Calculated properties

formula  symmetry  theory  remark  magnetic moment per atom [μB/atom]
hexagonal Ca5Sb3  P6_3/mcm, hexagonal  r²SCAN+rVV10  the magnetic order is undecided  0.1
CoGe7  R-3m  r2SCAN  -  0.0
YMo2N5  Pbcn  r2SCAN  -  0.0
monoclinic NbO2F  C2/c, monoclinic  r2SCAN  -  0.0